DFT results

- tantalum vanadium silicide (TaV₂Si₆) (C222), (0 0 1) slab, 6.4 Å thick film: hybrid DFT (HSE06) near-Fermi-level density of states (DOS, window half-width ≈ 0.2 eV) 0.516 states/eV per atom
- gallium tantalum telluride (Ga₈TaTe₇) (P3̄m1), distant dopant pair: SCAN+rVV10 near-Fermi-level density of states (DOS, window half-width ≈ 0.4 eV) 0.229 states/eV per atom
- Cd₅STe₄ (Cm), neutral Te vacancy (V_Te) (site 4 of 4), 30-atom supercell, referenced to the pure elements: DFT (PBEsol) formation enthalpy 2.49 eV
- AlGaAsSb (1 0 0) (Pmm2), 10.5 Å thick film: DFT (LDA) (remark: doubtful: it includes the strain energy of another functional's geometry) surface energy σ 0.73 J/m2
- indium gallium antimonide (In₃Ga₅Sb₈) (Pmm2), neutral Ga antisite on the In site (Ga_In) (site 3 of 3), 32-atom supercell, referenced to the pure elements: DFT (PBEsol) formation enthalpy -0.14 eV
- n = 3 Ruddlesden–Popper Ti₃Sr₄O₁₀, Ga substitutional on Ti (Ga_Ti) (site 2 of 2), dopant: Ga, 8.33%: DFT (r2SCAN) a-axis length 3.905 Å, c-axis length 28.16 Å, ⟨dNN⟩ (dopant site, 6-fold coordination) 1.986 Å, relative variation of the volume per atom 0.040 %
- SrMgAl4 (P-3m1): DFT (r2SCAN) (remark: doubtful) near-Fermi-level density of states (DOS, window half-width ≈ 0.4 eV) 0.467 states/eV per atom
- zirconium antimonide (Zr₅Sb₄) (P6₃/mcm): DFT (r2SCAN) near-Fermi-level density of states (DOS, window half-width ≈ 0.4 eV) 0.563 states/eV per atom
- triclinic CaGe₂O₅, Re substitutional on Ge (Re_Ge) (site 1 of 3), substitution level 1/8: DFT (r2SCAN) substitution energy E_sub 1.30 eV
- Cs2Ag2HfSe4 (C222), Ti substituting for Hf, 1 in 4: DFT (r2SCAN) substitution energy E_sub 0.42 eV
- LaNiGe (P4/nmm), (100) surface, 10.5 Å film: mBEEF electron work function 2.90 eV
- NiAs-type niobium monosulfide (112̄0), 8.1 Å thick film: SG4 electron work function 3.86 eV
- Nb2Fe3Co (R-3m), Pt substituting for Co, 1 in 4: MS-B86bl near-Fermi-level density of states (DOS, window half-width ≈ 0.4 eV) 1.129 states/eV per atom, spin polarisation near the Fermi level -2.85 %, total magnetic moment per cell 19.52 μB, maximum local spin moment 1.917 μB
- PrTeCl (P4/nmm), (100) surface, 6.6 Å film: PBEsol+SOC surface energy σ 0.45 J/m2
- titanium ruthenium antimonide (Ti₅Ru₆Sb) (Immm), neutral Ru vacancy (V_Ru) (next to 6 Ru, 2 Sb and 6 Ti), 24-atom supercell, referenced to the pure elements: hybrid DFT (HSE06) (remark: doubtful: it includes the strain energy of another functional's geometry) formation enthalpy 1.61 eV
- intermetallic TaCuAl₆ (P4/mmm), neutral Al vacancy (V_Al) (next to 8 Al, 2 Cu and 2 Ta), supercell of 32 atoms: DFT (PBEsol) near-Fermi-level density of states (DOS, window half-width ≈ 0.4 eV) 0.472 states/eV per atom